Computed values

rhombohedral Y3CmZr4O14 (R-3m, no. 166) by r2SCAN shifted to the HSE06 gap => threshold energy for direct absorption of 1 per micrometer 4.79 eV, calculated optical absorption onset relative to Eg 0.84 eV, threshold energy for direct absorption of 10 per micrometer 6.35 eV, direct absorption coefficient at 589 nm 0.00 per μm, ideal solar cell efficiency for a 0.5 μm thick absorber with direct absorption only 0.0 %
monoclinic Dy2MoO6 (dysprosium oxymolybdate) (C2/c, no. 15) by r2SCAN shifted to the HSE06 gap (remark: 4f levels left out) => threshold energy for direct absorption of 1 per micrometer 3.96 eV, calculated optical absorption onset relative to Eg 0.61 eV, threshold energy for direct absorption of 10 per micrometer 4.32 eV, direct absorption coefficient at 589 nm 0.00 per μm, ideal solar cell efficiency for a 0.5 μm thick absorber with direct absorption only 0.3 %
PbCuF6 (P-1) by r2SCAN shifted to the HSE06 gap => threshold energy for direct absorption of 1 per micrometer 2.84 eV, calculated optical absorption onset relative to Eg 0.05 eV, threshold energy for direct absorption of 10 per micrometer 2.90 eV, direct absorption coefficient at 589 nm 0.00 per μm, ideal solar cell efficiency for a 0.5 μm thick absorber with direct absorption only 6.5 %
Rb2CoI4 (P21/m) by r2SCAN+U+rVV10 shifted to the HSE06 gap => threshold energy for direct absorption of 1 per micrometer 3.49 eV, calculated optical absorption onset relative to Eg 0.11 eV, threshold energy for direct absorption of 10 per micrometer 3.79 eV, direct absorption coefficient at 589 nm 0.00 per μm, ideal solar cell efficiency for a 0.5 μm thick absorber with direct absorption only 1.3 %
monoclinic BaPbSiS4 (P2_1/m, no. 11) by r2SCAN shifted to the HSE06 gap with spin–orbit coupling => threshold energy for direct absorption of 1 per micrometer 3.14 eV, calculated optical absorption onset relative to Eg 0.16 eV, threshold energy for direct absorption of 10 per micrometer 3.35 eV, direct absorption coefficient at 589 nm 0.00 per μm, ideal solar cell efficiency for a 0.5 μm thick absorber with direct absorption only 3.4 %
rhombohedral Cs2TlCl3 (R-3c, no. 167) by r2SCAN+rVV10 shifted to the HSE06 gap => threshold energy for direct absorption of 1 per micrometer 4.62 eV, calculated optical absorption onset relative to Eg 0.10 eV, threshold energy for direct absorption of 10 per micrometer 5.03 eV, direct absorption coefficient at 589 nm 0.00 per μm, ideal solar cell efficiency for a 0.5 μm thick absorber with direct absorption only 0.0 %
monoclinic RbAtBr4 (C2/c, no. 15) by r2SCAN+rVV10 shifted to the HSE06 gap => threshold energy for direct absorption of 1 per micrometer 3.07 eV, calculated optical absorption onset relative to Eg 0.26 eV, threshold energy for direct absorption of 10 per micrometer 3.54 eV, direct absorption coefficient at 589 nm 0.00 per μm, ideal solar cell efficiency for a 0.5 μm thick absorber with direct absorption only 3.8 %
C9H14N4O (P-1) by r2SCAN+rVV10 shifted to the HSE06 gap => threshold energy for direct absorption of 1 per micrometer 5.07 eV, calculated optical absorption onset relative to Eg 0.03 eV, threshold energy for direct absorption of 10 per micrometer 5.58 eV, direct absorption coefficient at 589 nm 0.00 per μm, ideal solar cell efficiency for a 0.5 μm thick absorber with direct absorption only 0.0 %